[r2SCAN+rVV10] VSe5 [P-1]: highest magnetic moment on any atom = 1.13 μ_B, μ0M = 0.00 T, energetic preference for ferromagnetism over the lowest-lying alternative ordering = -91 meV per magnetic atom